Sn2GeSi (Ama2), (100) surface, 8.5 Å film, hydrogen-capped by PBEsol => valence band maximum below the vacuum level 4.52 eV
Ti13Ni2 (P-1, No. 2) by MS-B86bl => electronic density of states near the Fermi level (within about 0.4 eV) 1.220 states/eV per atom
Ca2Cu2Ga(100) surface (Immm, No. 71), 4.2 Å thick film by LDA => E_vac − EF 2.66 eV
Fr4RbBr5 (Immm), (100) surface, 7.7 Å film by HSE06 => electron affinity (EA) 1.61 eV
AuAg4Al (Cmmm), (010) surface, 12.5 Å film by PBEsol (remark: doubtful: the k-mesh, or the interpolation on it, may be too coarse) => E_vac − EF 4.45 eV
Zn7S3Se4 (R3m, No. 160), Se-site P (PSe) (site 2 of 4), 1 out of 12 by sX-LDA => theoretical electronic gap between occupied and empty levels 0.000 eV
UAl3 (Pm-3m), (111) surface, 4.9 Å film by r²SCAN (remark: not the ground state) => specific surface energy 1.53 J/m2
Co3NiP4 (Pm, No. 6), neutral P monovacancy (VP) (next to 5 Co and 1 Ni), supercell of 32 atoms by HISS => electronic density of states near the Fermi level (within about 0.4 eV) 0.272 states/eV per atom
CuPdCo8Ni (Cm, No. 8) by HSE03 => magnetic moment 1.51 μB/atom
YScCSe(11-20) surface (P6_3mc, No. 186), 9.0 Å thick film by SOGGA => electron affinity (EA) 3.66 eV
FrCrSe2 (R3m) by r²SCAN => largest atomic spin magnetic moment 3.246 μ_B
Cu2P (P4/nmm) by vdW-DF-C09 (remark: doubtful: it includes the strain energy of another functional's geometry) => formation energy per atom 0.02 eV atom⁻¹